Relaxed structures from a DFT study of an adatom of F on free-standing monolayer WSe2 (2H) under 2% biaxial tension

They can include metastable forms and reference structures, such as a clean host or a free molecule. Learned potentials proposed many of the starting structures, and made any amorphous part.

A slab (FSe72W36, charge -1), relaxed in HSE06:
109
Lattice="20.1177 0 0 -10.0589 17.4225 0 0 0 19" pbc="T T F"
Se 0 1.93 7.03
Se 3.347 1.938 7.02
Se 6.704 1.934 7.024
Se 10.059 1.934 7.026
Se 13.414 1.934 7.024
Se 16.771 1.938 7.02
Se -1.674 4.839 7.029
Se 1.674 4.839 7.029
Se 5.027 4.841 7.026
Se 8.381 4.84 7.026
Se 11.737 4.841 7.026
Se 15.091 4.84 7.026
Se -3.351 7.744 7.03
Se 0 7.744 7.031
Se 3.352 7.744 7.03
Se 6.704 7.745 7.026
Se 10.059 7.746 7.024
Se 13.414 7.745 7.026
Se -5.028 10.649 7.029
Se -1.676 10.647 7.031
Se 1.676 10.647 7.031
Se 5.029 10.65 7.029
Se 8.377 10.652 7.02
Se 11.742 10.651 7.02
Se -3.354 13.548 7.029
Se 0 13.549 7.03
Se 3.355 13.549 7.029
Se -6.711 13.554 7.03
Se 6.711 13.554 7.029
Se 10.059 13.562 7.02
Se -8.392 16.448 7.02
Se -5.03 16.447 7.02
Se 5.031 16.448 7.021
Se 8.392 16.449 7.02
Se -1.677 16.451 7.026
Se 1.677 16.452 7.026
W 10.059 11.627 8.648
W -6.716 17.417 8.648
W 6.716 17.417 8.648
W -1.674 2.902 8.665
W 1.674 2.902 8.664
W 5.026 2.902 8.66
W 8.381 2.903 8.662
W 11.737 2.903 8.662
W 15.092 2.902 8.66
W -3.351 5.807 8.666
W 0 5.808 8.668
W 3.351 5.807 8.666
W 6.704 5.809 8.664
W 10.059 5.809 8.662
W 13.414 5.809 8.664
W -5.028 8.713 8.666
W -1.676 8.711 8.669
W 1.676 8.711 8.669
W 5.029 8.713 8.666
W 8.382 8.716 8.66
W 11.736 8.716 8.66
W -6.706 11.618 8.664
W -3.352 11.615 8.668
W 0 11.614 8.669
W 3.353 11.615 8.668
W 6.706 11.618 8.664
W -5.032 14.517 8.664
W -1.677 14.517 8.666
W 1.678 14.517 8.666
W 5.032 14.518 8.664
W 8.393 14.525 8.673
W 11.724 14.525 8.673
W -3.356 17.42 8.66
W 0 17.42 8.664
W 3.356 17.42 8.66
W 10.059 17.41 8.672
Se 0 1.926 10.305
Se 3.347 1.921 10.296
Se 6.702 1.933 10.297
Se 10.059 1.935 10.3
Se 13.416 1.933 10.298
Se 16.771 1.922 10.296
Se -1.676 4.835 10.304
Se 1.676 4.835 10.304
Se 5.028 4.835 10.301
Se 8.382 4.84 10.3
Se 11.736 4.84 10.3
Se 15.09 4.835 10.301
Se -3.354 7.742 10.305
Se 0 7.742 10.307
Se 3.355 7.743 10.305
Se 6.709 7.747 10.301
Se 10.059 7.749 10.297
Se 13.409 7.747 10.301
Se -5.032 10.649 10.304
Se -1.677 10.647 10.307
Se 1.677 10.647 10.307
Se 5.033 10.65 10.304
Se 8.392 10.66 10.296
Se 11.726 10.66 10.296
Se -6.713 13.555 10.305
Se -3.357 13.552 10.304
Se 0 13.552 10.305
Se 3.357 13.552 10.304
Se 6.714 13.555 10.305
Se 10.059 13.568 10.325
Se -8.396 16.446 10.323
Se 8.397 16.446 10.323
Se -5.044 16.456 10.296
Se -1.681 16.455 10.301
Se 1.681 16.455 10.301
Se 5.045 16.456 10.296
F 10.055 15.478 11.98

A slab (FSe72W36, charge -2, net moment 1 μB), relaxed in r2SCAN+rVV10:
109
Lattice="20.191 0 0 -10.0955 17.4859 0 0 0 19" pbc="T T F"
Se 0 1.934 7.003
Se 3.358 1.943 6.992
Se 6.727 1.94 6.997
Se 10.095 1.94 6.998
Se 13.464 1.94 6.996
Se 16.832 1.943 6.992
Se -1.679 4.855 7.001
Se 1.68 4.855 7.001
Se 5.044 4.856 6.999
Se 8.412 4.858 6.997
Se 11.779 4.858 6.997
Se 15.146 4.857 6.998
Se -3.364 7.772 7.002
Se 0 7.77 7.004
Se 3.364 7.772 7.002
Se 6.728 7.774 6.998
Se 10.095 7.774 6.995
Se 13.463 7.773 6.998
Se -5.048 10.688 7.001
Se -1.682 10.685 7.003
Se 1.682 10.685 7.004
Se 5.048 10.688 7.001
Se 8.409 10.691 6.993
Se 11.782 10.691 6.993
Se -6.737 13.604 7.002
Se -3.369 13.598 7.002
Se 0 13.598 7.002
Se 3.369 13.598 7.002
Se 6.737 13.604 7.002
Se 10.096 13.611 6.991
Se -8.423 16.508 6.993
Se -5.051 16.507 6.993
Se -1.683 16.511 6.998
Se 1.683 16.511 6.998
Se 5.051 16.507 6.993
Se 8.423 16.508 6.993
W -1.682 2.91 8.638
W 1.682 2.91 8.638
W 5.042 2.91 8.633
W 8.411 2.913 8.634
W 11.779 2.913 8.634
W 15.149 2.911 8.633
W -3.363 5.827 8.639
W 0 5.826 8.641
W 3.363 5.827 8.639
W 6.728 5.829 8.636
W 10.095 5.83 8.634
W 13.462 5.829 8.636
W -5.048 8.745 8.639
W -1.682 8.743 8.642
W 1.683 8.743 8.642
W 5.048 8.745 8.639
W 8.414 8.747 8.633
W 11.778 8.747 8.633
W -6.731 11.661 8.638
W -3.366 11.656 8.641
W 0 11.656 8.642
W 3.367 11.656 8.641
W 6.731 11.661 8.638
W 10.096 11.673 8.622
W -5.053 14.57 8.638
W -1.684 14.571 8.639
W 1.684 14.571 8.639
W 5.053 14.571 8.638
W 8.426 14.578 8.646
W 11.765 14.578 8.646
W -6.743 17.479 8.623
W -3.37 17.481 8.633
W 0 17.483 8.636
W 3.369 17.481 8.633
W 6.742 17.48 8.623
W 10.096 17.469 8.646
Se 0 1.931 10.279
Se 3.359 1.929 10.272
Se 6.725 1.939 10.27
Se 10.095 1.941 10.272
Se 13.465 1.94 10.27
Se 16.831 1.929 10.272
Se -1.682 4.852 10.278
Se 1.682 4.852 10.278
Se 5.046 4.852 10.274
Se 8.413 4.857 10.272
Se 11.778 4.857 10.272
Se 15.145 4.852 10.274
Se -3.367 7.77 10.278
Se 0 7.769 10.28
Se 3.367 7.77 10.278
Se 6.733 7.775 10.274
Se 10.096 7.776 10.271
Se 13.458 7.774 10.274
Se -5.052 10.687 10.278
Se -1.683 10.686 10.28
Se 1.683 10.686 10.28
Se 5.052 10.688 10.279
Se 8.422 10.698 10.27
Se 11.769 10.698 10.27
Se -6.74 13.605 10.28
Se -3.37 13.601 10.278
Se 0 13.601 10.278
Se 3.37 13.602 10.277
Se 6.74 13.605 10.28
Se 10.096 13.618 10.301
Se -8.428 16.505 10.299
Se -5.063 16.515 10.271
Se -1.686 16.515 10.275
Se 1.686 16.515 10.275
Se 5.063 16.515 10.271
Se 8.427 16.506 10.299
F 10.097 15.531 12.009

A slab (FSe72W36, charge +1), relaxed in HSE06:
109
Lattice="20.1177 0 0 -10.0589 17.4225 0 0 0 19" pbc="T T F"
Se 3.368 1.935 7.141
Se 6.717 1.934 7.128
Se 10.064 1.934 7.127
Se 13.413 1.935 7.14
Se 0.025 1.96 7.121
Se 16.756 1.959 7.121
Se -1.668 4.835 7.142
Se 1.691 4.847 7.128
Se 5.041 4.836 7.128
Se 8.391 4.835 7.13
Se 11.74 4.836 7.127
Se 15.09 4.847 7.128
Se -3.345 7.741 7.128
Se 0.008 7.741 7.129
Se 3.361 7.739 7.131
Se 6.715 7.735 7.128
Se 10.067 7.735 7.128
Se 13.42 7.739 7.131
Se -5.02 10.642 7.129
Se -1.668 10.642 7.131
Se 1.683 10.642 7.129
Se 5.031 10.631 7.128
Se 8.391 10.635 7.141
Se 11.751 10.631 7.128
Se -6.698 13.546 7.142
Se -3.343 13.545 7.129
Se 0.007 13.545 7.128
Se 3.361 13.546 7.142
Se 6.698 13.518 7.121
Se 10.083 13.518 7.121
Se -5.008 16.45 7.128
Se -1.668 16.45 7.131
Se 1.671 16.45 7.128
Se -8.341 16.45 7.121
Se 5.005 16.45 7.121
Se 8.391 16.45 7.24
W 6.718 -0.001 8.77
W 10.064 -0.001 8.77
W 0.123 0.062 8.779
W 16.658 0.062 8.779
W -1.668 2.888 8.777
W 1.686 2.921 8.774
W 5.048 2.905 8.771
W 8.391 2.899 8.769
W 11.734 2.905 8.77
W 15.095 2.921 8.774
W -3.353 5.809 8.771
W 0.017 5.809 8.772
W 3.366 5.804 8.77
W 6.714 5.803 8.769
W 10.067 5.803 8.769
W 13.415 5.804 8.77
W -5.019 8.708 8.77
W -1.668 8.705 8.769
W 1.683 8.708 8.77
W 5.039 8.702 8.77
W 8.391 8.695 8.771
W 11.742 8.702 8.77
W -6.696 11.6 8.772
W -3.346 11.611 8.769
W 0.01 11.611 8.769
W 3.36 11.6 8.772
W 6.696 11.599 8.774
W 10.086 11.599 8.774
W 8.391 14.382 8.779
W -8.384 14.52 8.777
W -5.011 14.518 8.772
W -1.668 14.512 8.77
W 1.675 14.518 8.771
W 5.047 14.52 8.777
W -6.678 17.408 8.774
W 3.342 17.408 8.774
Se 8.391 16.45 10.126
Se 3.373 1.938 10.407
Se 6.719 1.934 10.412
Se 10.063 1.934 10.411
Se 13.408 1.938 10.406
Se 0.029 1.973 10.432
Se 16.752 1.973 10.432
Se -1.668 4.841 10.404
Se 5.042 4.838 10.412
Se 8.391 4.835 10.408
Se 11.739 4.838 10.411
Se 1.693 4.852 10.416
Se 15.088 4.852 10.416
Se -3.345 7.742 10.412
Se 0.008 7.742 10.412
Se 3.361 7.739 10.409
Se 6.714 7.733 10.412
Se 10.067 7.733 10.412
Se 13.42 7.739 10.409
Se -5.018 10.641 10.412
Se -1.668 10.642 10.407
Se 1.681 10.641 10.412
Se 5.027 10.627 10.416
Se 8.391 10.629 10.407
Se 11.754 10.627 10.416
Se -6.692 13.543 10.404
Se -3.341 13.544 10.412
Se 0.005 13.544 10.412
Se 3.356 13.543 10.404
Se 6.689 13.507 10.432
Se 10.093 13.507 10.432
Se -8.327 16.447 10.432
Se -5.002 16.449 10.416
Se -1.668 16.45 10.408
Se 1.666 16.449 10.416
Se 4.991 16.447 10.432
F 8.391 16.45 11.879

A slab (FSe72W36, net moment 1 μB), relaxed in HSE06:
109
Lattice="20.1177 0 0 -10.0589 17.4225 0 0 0 19" pbc="T T F"
Se 3.35 1.939 7.045
Se 16.768 1.939 7.045
Se 8.378 10.648 7.043
Se 11.74 10.648 7.044
Se 10.059 13.564 7.048
Se -5.028 16.451 7.045
Se 5.029 16.451 7.045
Se 0 1.934 7.054
Se 6.703 1.935 7.052
Se 10.059 1.936 7.052
Se 13.415 1.934 7.053
Se -1.673 4.838 7.058
Se 1.673 4.838 7.058
Se 5.028 4.843 7.052
Se 8.383 4.839 7.052
Se 11.736 4.839 7.052
Se 15.091 4.843 7.053
Se -3.353 7.743 7.057
Se 0 7.746 7.057
Se 3.353 7.743 7.057
Se 6.702 7.743 7.052
Se 10.059 7.746 7.052
Se 13.416 7.743 7.052
Se -1.674 10.645 7.057
Se 1.673 10.645 7.057
Se -5.029 10.651 7.058
Se 5.029 10.651 7.057
Se -3.356 13.549 7.058
Se 3.356 13.548 7.057
Se -6.707 13.551 7.054
Se 0 13.551 7.057
Se 6.708 13.552 7.053
Se -8.394 16.448 7.05
Se 8.394 16.447 7.05
Se -1.674 16.451 7.052
Se 1.675 16.451 7.052
W 10.059 0 8.692
W -1.673 2.897 8.693
W 1.674 2.897 8.693
W 5.024 2.905 8.688
W 8.382 2.903 8.69
W 11.737 2.903 8.69
W 15.094 2.905 8.688
W -3.352 5.806 8.695
W 0 5.812 8.697
W 3.352 5.806 8.694
W 6.706 5.807 8.692
W 10.059 5.808 8.689
W 13.412 5.807 8.692
W -5.03 8.713 8.694
W -1.677 8.711 8.697
W 1.677 8.711 8.697
W 5.03 8.712 8.694
W 8.378 8.715 8.687
W 11.74 8.715 8.687
W -6.71 11.621 8.692
W -3.349 11.613 8.696
W 0 11.616 8.697
W 3.349 11.612 8.696
W 6.711 11.621 8.692
W 10.058 11.622 8.67
W -5.037 14.52 8.693
W -1.678 14.518 8.694
W 1.679 14.519 8.694
W 5.037 14.519 8.692
W 8.388 14.52 8.701
W 11.73 14.52 8.701
W -6.711 17.42 8.673
W -3.354 17.417 8.688
W 3.355 17.417 8.688
W 6.712 17.42 8.672
W 10.059 17.417 8.701
Se 0.001 1.932 10.339
Se 3.35 1.921 10.326
Se 6.701 1.933 10.325
Se 10.059 1.938 10.329
Se 13.417 1.933 10.325
Se 16.769 1.92 10.326
Se -1.675 4.834 10.333
Se 1.675 4.834 10.333
Se 5.029 4.838 10.331
Se 8.384 4.839 10.329
Se 11.734 4.839 10.33
Se 15.089 4.838 10.332
Se -3.356 7.742 10.335
Se 0 7.745 10.338
Se 3.356 7.742 10.334
Se 6.708 7.745 10.331
Se 10.059 7.749 10.324
Se 13.41 7.745 10.331
Se -1.675 10.646 10.338
Se 1.675 10.646 10.338
Se -5.034 10.651 10.332
Se 5.034 10.651 10.331
Se 8.395 10.658 10.324
Se 11.722 10.659 10.324
Se -6.709 13.552 10.339
Se -3.358 13.553 10.332
Se 0 13.554 10.334
Se 3.359 13.552 10.332
Se 6.709 13.552 10.338
Se -8.398 16.445 10.348
Se 8.399 16.444 10.348
Se -5.044 16.46 10.325
Se -1.678 16.455 10.331
Se 1.679 16.455 10.331
Se 5.045 16.459 10.325
Se 10.059 13.572 10.352
F 10.054 15.469 11.957

A slab (FSe72W36, net moment 1 μB), relaxed in HSE06:
109
Lattice="20.1177 0 0 -10.0589 17.4225 0 0 0 19" pbc="T T F"
Se -0.007 1.938 6.994
Se 3.342 1.94 6.987
Se 6.696 1.941 6.981
Se 10.049 1.941 6.98
Se 13.402 1.941 6.981
Se 16.755 1.948 6.98
Se -1.682 4.841 6.99
Se 1.668 4.843 6.988
Se 5.02 4.844 6.985
Se 8.372 4.845 6.982
Se 11.726 4.846 6.98
Se 15.08 4.848 6.981
Se -3.359 7.747 6.983
Se -0.006 7.746 6.986
Se 3.345 7.747 6.987
Se 6.697 7.749 6.984
Se 10.049 7.749 6.981
Se 13.405 7.749 6.981
Se -1.682 10.65 6.984
Se -5.035 10.651 6.982
Se 1.67 10.65 6.986
Se 5.022 10.652 6.988
Se 8.373 10.654 6.987
Se 11.731 10.651 6.981
Se -6.713 13.555 6.985
Se -3.359 13.553 6.982
Se -0.006 13.553 6.983
Se 3.349 13.555 6.989
Se 6.701 13.555 6.994
Se 10.054 13.555 6.986
Se -8.389 16.456 6.986
Se -5.035 16.456 6.981
Se -1.685 16.458 6.981
Se 1.665 16.457 6.981
Se 5.014 16.457 6.98
Se 8.376 16.458 7.008
W 0.011 0.003 8.64
W 3.35 0 8.622
W 6.698 0.004 8.619
W 10.049 0.005 8.619
W 13.397 0.004 8.62
W 16.731 0.019 8.617
W 1.667 2.909 8.629
W 5.022 2.908 8.622
W 8.373 2.908 8.619
W 11.725 2.91 8.618
W 15.077 2.914 8.62
W 18.433 2.905 8.63
W -0.006 5.812 8.626
W 3.345 5.811 8.625
W 6.697 5.812 8.622
W 10.05 5.813 8.619
W 13.402 5.813 8.619
W 16.755 5.812 8.623
W -1.683 8.715 8.623
W 1.669 8.715 8.625
W 5.022 8.715 8.625
W 8.374 8.716 8.622
W 11.728 8.715 8.619
W 15.082 8.715 8.621
W -3.359 11.618 8.621
W -0.007 11.619 8.623
W 3.345 11.618 8.626
W 6.696 11.62 8.629
W 10.058 11.617 8.622
W 13.407 11.617 8.621
W -5.034 14.522 8.621
W -1.684 14.522 8.62
W 1.667 14.524 8.623
W 5.024 14.525 8.63
W 8.385 14.507 8.64
W 11.729 14.522 8.626
Se 8.405 16.441 10.24
Se -0.006 1.947 10.274
Se 3.348 1.937 10.262
Se 6.699 1.939 10.259
Se 10.049 1.941 10.257
Se 13.399 1.943 10.257
Se 16.747 1.95 10.263
Se -1.686 4.846 10.264
Se 1.67 4.846 10.266
Se 5.023 4.843 10.262
Se 8.375 4.844 10.259
Se 11.726 4.845 10.257
Se 15.076 4.848 10.26
Se -3.361 7.748 10.261
Se -0.008 7.748 10.264
Se 3.346 7.747 10.264
Se 6.7 7.747 10.262
Se 10.052 7.747 10.259
Se 13.404 7.748 10.258
Se 5.02 10.649 10.266
Se 11.732 10.648 10.26
Se -5.035 10.65 10.26
Se -1.684 10.651 10.261
Se 1.668 10.651 10.264
Se 8.379 10.651 10.262
Se 10.065 13.539 10.271
Se -6.709 13.552 10.261
Se -3.359 13.554 10.26
Se -0.008 13.555 10.261
Se 3.342 13.556 10.263
Se 6.693 13.55 10.274
Se -8.369 16.455 10.271
Se -5.032 16.457 10.26
Se -1.685 16.459 10.258
Se 1.663 16.46 10.26
Se 5.008 16.462 10.263
F 9.172 15.998 12.02

A slab (FSe72W36, charge -1), relaxed in HSE06:
109
Lattice="20.1177 0 0 -10.0589 17.4225 0 0 0 19" pbc="T T F"
Se -0.006 1.934 7.031
Se 3.34 1.943 7.022
Se 6.697 1.939 7.026
Se 10.052 1.938 7.027
Se 13.407 1.939 7.024
Se 16.765 1.943 7.02
Se -1.681 4.844 7.03
Se 1.667 4.844 7.031
Se 5.019 4.845 7.029
Se 8.374 4.845 7.028
Se 11.73 4.845 7.027
Se 15.084 4.845 7.027
Se -3.358 7.749 7.032
Se -0.007 7.748 7.034
Se 3.344 7.749 7.032
Se 6.696 7.75 7.029
Se 13.407 7.75 7.028
Se 10.052 7.75 7.026
Se -5.036 10.654 7.031
Se -1.683 10.651 7.033
Se 1.669 10.651 7.034
Se 5.021 10.653 7.031
Se 8.37 10.655 7.022
Se 11.734 10.655 7.022
Se -6.719 13.558 7.032
Se -3.362 13.553 7.031
Se -0.007 13.553 7.032
Se 3.347 13.552 7.03
Se 6.704 13.557 7.031
Se 10.052 13.566 7.022
Se -8.399 16.453 7.022
Se -5.037 16.452 7.022
Se -1.684 16.456 7.028
Se 1.67 16.455 7.027
Se 5.023 16.451 7.02
Se 8.385 16.453 7.02
W 3.336 -0.001 8.649
W 10.051 11.63 8.65
W 6.709 17.42 8.648
W 6.696 0.002 8.662
W 10.052 0.002 8.665
W 13.408 0.002 8.66
W 1.667 2.906 8.666
W 5.019 2.906 8.662
W 8.374 2.907 8.663
W 11.73 2.907 8.663
W 15.085 2.906 8.66
W 18.437 2.906 8.665
W -0.007 5.812 8.67
W 3.344 5.812 8.668
W 6.697 5.813 8.666
W 10.052 5.813 8.664
W 13.407 5.813 8.665
W 16.76 5.811 8.667
W -1.683 8.716 8.671
W 1.669 8.716 8.672
W 5.022 8.717 8.669
W 8.375 8.72 8.662
W 11.729 8.719 8.662
W 15.082 8.717 8.668
W -3.36 11.619 8.67
W -0.007 11.619 8.671
W 3.345 11.619 8.67
W 6.699 11.622 8.666
W 13.404 11.622 8.667
W -5.039 14.522 8.666
W -1.685 14.522 8.668
W 1.671 14.521 8.667
W 5.025 14.521 8.665
W 8.386 14.53 8.673
W 11.717 14.53 8.674
W 10.052 17.414 8.673
Se -0.007 1.93 10.306
Se 3.34 1.926 10.298
Se 6.695 1.938 10.299
Se 10.052 1.939 10.301
Se 13.41 1.937 10.298
Se 16.764 1.925 10.296
Se -1.683 4.839 10.306
Se 1.669 4.839 10.306
Se 5.021 4.84 10.303
Se 8.375 4.844 10.302
Se 11.729 4.843 10.301
Se 15.083 4.839 10.302
Se -3.361 7.746 10.307
Se -0.007 7.746 10.309
Se 3.347 7.747 10.308
Se 6.702 7.751 10.303
Se 10.052 7.752 10.299
Se 13.402 7.75 10.303
Se -5.04 10.654 10.307
Se -1.684 10.652 10.309
Se 1.67 10.652 10.309
Se 5.026 10.654 10.307
Se 8.384 10.663 10.298
Se 11.719 10.663 10.298
Se -6.721 13.56 10.307
Se -3.364 13.557 10.306
Se -0.007 13.557 10.307
Se 3.35 13.557 10.306
Se 6.707 13.56 10.306
Se 10.051 13.572 10.324
Se -8.404 16.452 10.325
Se -5.052 16.461 10.298
Se -1.687 16.46 10.303
Se 1.674 16.46 10.302
Se 5.038 16.461 10.296
Se 8.39 16.45 10.324
F 10.041 15.501 11.98

A slab (FSe72W36, charge +1), relaxed in rev-vdW-DF2:
109
Lattice="20.2228 0 0 -10.1114 17.5135 0 0 0 19" pbc="T T F"
Se 3.377 1.95 7.097
Se 6.744 1.948 7.085
Se 10.108 1.948 7.085
Se 13.475 1.95 7.096
Se 0.015 1.974 7.076
Se 16.837 1.974 7.076
Se -1.685 4.866 7.099
Se 1.692 4.875 7.086
Se 5.059 4.866 7.085
Se 8.426 4.865 7.087
Se 11.792 4.866 7.085
Se 15.16 4.875 7.085
Se -3.371 7.785 7.086
Se 0 7.785 7.086
Se 3.371 7.783 7.088
Se 6.741 7.779 7.085
Se 10.111 7.78 7.085
Se 13.481 7.783 7.088
Se -5.055 10.702 7.086
Se -1.685 10.702 7.089
Se 1.684 10.701 7.086
Se 5.05 10.691 7.086
Se 8.426 10.695 7.097
Se 11.802 10.691 7.086
Se -6.74 13.621 7.099
Se -3.369 13.621 7.086
Se -0.002 13.621 7.086
Se 3.369 13.621 7.099
Se 6.724 13.594 7.076
Se 10.128 13.594 7.076
Se -8.395 16.539 7.077
Se -5.043 16.541 7.086
Se -1.686 16.541 7.088
Se 1.672 16.541 7.085
Se 5.024 16.539 7.076
Se 8.426 16.54 7.183
W 6.744 0.004 8.746
W 10.107 0.004 8.746
W 1.687 2.938 8.75
W 5.065 2.924 8.747
W 8.426 2.919 8.745
W 11.787 2.924 8.747
W 15.165 2.939 8.749
W 0.009 5.843 8.748
W 3.376 5.838 8.746
W 6.741 5.838 8.745
W 10.111 5.837 8.745
W 13.476 5.839 8.746
W 16.843 5.843 8.747
W 8.426 8.745 8.747
W -5.055 8.757 8.746
W -1.685 8.755 8.746
W 1.684 8.757 8.746
W 5.058 8.751 8.746
W 11.794 8.751 8.746
W -3.372 11.676 8.746
W 0.001 11.676 8.746
W 3.37 11.665 8.748
W 6.724 11.664 8.75
W 10.128 11.664 8.75
W 13.482 11.665 8.748
W -5.047 14.599 8.748
W -1.685 14.593 8.746
W 1.676 14.599 8.748
W 3.352 17.505 8.749
W 0.113 0.065 8.753
W 16.739 0.065 8.752
W 18.537 2.908 8.752
W 8.426 14.464 8.752
W 5.064 14.6 8.752
W 11.788 14.599 8.752
W -6.723 17.505 8.75
Se 8.425 16.54 10.111
Se 6.745 1.948 10.407
Se 10.107 1.948 10.407
Se 0.019 1.986 10.426
Se 3.382 1.952 10.402
Se 13.47 1.952 10.401
Se 16.833 1.986 10.425
Se -1.686 4.871 10.4
Se 1.694 4.88 10.411
Se 5.06 4.867 10.407
Se 8.426 4.865 10.403
Se 11.792 4.867 10.407
Se 15.158 4.88 10.41
Se -3.371 7.787 10.406
Se 0 7.787 10.407
Se 3.371 7.783 10.404
Se 6.741 7.778 10.407
Se 10.111 7.778 10.407
Se 13.481 7.783 10.404
Se -5.053 10.701 10.407
Se -1.685 10.702 10.403
Se 1.682 10.701 10.407
Se 5.047 10.687 10.411
Se 8.426 10.689 10.402
Se 11.805 10.687 10.411
Se -6.736 13.618 10.4
Se -3.368 13.62 10.407
Se -0.003 13.62 10.407
Se 3.365 13.618 10.4
Se 6.716 13.584 10.425
Se 10.136 13.585 10.425
Se -8.382 16.537 10.426
Se -5.038 16.54 10.411
Se -1.685 16.541 10.404
Se 1.667 16.54 10.41
Se 5.011 16.537 10.425
F 8.424 16.538 11.924

A slab (FSe72W36, net moment 1 μB), relaxed in rev-vdW-DF2:
109
Lattice="20.2228 0 0 -10.1114 17.5135 0 0 0 19" pbc="T T F"
Se 0 1.942 6.968
Se 3.366 1.946 6.959
Se 6.738 1.947 6.953
Se 10.109 1.947 6.951
Se 13.48 1.947 6.953
Se 16.851 1.952 6.951
Se -1.683 4.861 6.962
Se 1.685 4.864 6.961
Se 5.054 4.866 6.956
Se 8.424 4.866 6.953
Se 11.795 4.867 6.951
Se 15.167 4.869 6.954
Se -3.368 7.783 6.955
Se 0.002 7.783 6.958
Se 3.371 7.784 6.959
Se 6.739 7.785 6.956
Se 10.109 7.786 6.953
Se 13.483 7.785 6.952
Se -5.053 10.703 6.954
Se -1.683 10.701 6.956
Se 1.687 10.701 6.958
Se 5.056 10.704 6.961
Se 8.424 10.706 6.958
Se 11.801 10.703 6.952
Se -6.741 13.622 6.956
Se -3.369 13.62 6.954
Se 0.002 13.62 6.955
Se 3.374 13.621 6.962
Se 6.745 13.624 6.968
Se 10.114 13.625 6.958
Se -8.428 16.537 6.958
Se -5.054 16.537 6.953
Se -1.686 16.539 6.952
Se 1.682 16.539 6.954
Se 5.05 16.539 6.951
Se 8.428 16.54 6.967
W 6.741 -0.001 8.61
W 10.109 0 8.61
W 13.476 0 8.611
W 16.833 0.011 8.605
W -1.685 2.915 8.622
W 1.683 2.92 8.621
W 5.054 2.919 8.613
W 8.425 2.919 8.61
W 11.794 2.921 8.609
W 15.164 2.924 8.611
W -3.372 5.838 8.614
W 0.001 5.839 8.618
W 3.371 5.837 8.617
W 6.74 5.839 8.613
W 10.11 5.839 8.609
W 13.48 5.84 8.61
W -5.054 8.757 8.611
W -1.684 8.756 8.614
W 1.686 8.757 8.617
W 5.056 8.757 8.617
W 8.425 8.758 8.613
W 11.797 8.757 8.61
W -6.738 11.675 8.612
W -3.369 11.675 8.612
W 0.001 11.675 8.614
W 3.37 11.674 8.618
W 6.739 11.678 8.62
W 10.118 11.673 8.611
W -8.424 14.593 8.618
W -5.053 14.592 8.612
W -1.685 14.594 8.611
W 1.684 14.596 8.614
W 5.059 14.596 8.621
W 8.438 14.592 8.631
W -10.103 17.505 8.631
W -6.736 17.51 8.611
Se 3.373 1.941 10.272
Se 6.741 1.945 10.268
Se 10.11 1.947 10.267
Se 13.477 1.949 10.266
Se 0.001 1.95 10.284
Se 16.845 1.951 10.27
Se -1.687 4.866 10.274
Se 1.686 4.867 10.277
Se 5.057 4.864 10.272
Se 8.426 4.865 10.268
Se 11.795 4.866 10.267
Se 15.163 4.869 10.269
Se -3.371 7.785 10.271
Se 0 7.785 10.275
Se 3.371 7.783 10.274
Se 6.743 7.783 10.272
Se 10.112 7.784 10.268
Se 13.481 7.785 10.268
Se -5.054 10.702 10.27
Se -1.685 10.702 10.271
Se 1.684 10.702 10.275
Se 5.055 10.701 10.276
Se 8.431 10.703 10.272
Se 11.801 10.7 10.27
Se -6.737 13.62 10.273
Se -3.369 13.62 10.27
Se -0.001 13.622 10.271
Se 3.368 13.623 10.274
Se 6.738 13.619 10.283
Se 10.123 13.607 10.279
Se -8.407 16.538 10.279
Se -5.052 16.538 10.27
Se -1.686 16.541 10.268
Se 1.68 16.542 10.269
Se 5.048 16.544 10.27
Se 8.464 16.518 10.263
F 9.349 16.009 12.049
